Task: estimate the DFT (r2SCAN) result for Ta3Mn3BeSi2 [P-62m].
Answer: theoretical density 10.26 g/cc, atomisation energy per atom 5.63 eV atom⁻¹ and total density of states (TDOS) at EF 0.277 per eV per atom

Q: What does DFT-PBE give for HfFe4Si2 [P42/mnm, No. 136]?
A: The magnetic moment is 0.00 μB per atom.

Task: estimate the DFT (r2SCAN) result for HfTi2B4 [Immm, No. 71].
Answer: magnetic moment 0.00 μB per atom

Task: estimate the DFT (r2SCAN) result for EuMg5Bi2Sb2 [P-3m1, No. 164].
Answer: magnetic moment 0.70 μB per atom